Computed values

Formula	Functional	Remark	Minimum energy thermochemically required for the reaction at 0 K [eV]
gas-phase dissociative electron attachment e⁻ + AlMe(tBu) → Al(tBu) + CH3⁻	r²SCAN-D4//ωB97X-D3(BJ)	not checked against measurements	2.16
gas-phase dissociative electron attachment e⁻ + BCl2(StBu) → BCl2⁻ + StBu	PBE0-D3(BJ)//ωB97X-D3(BJ)	not checked against measurements	3.16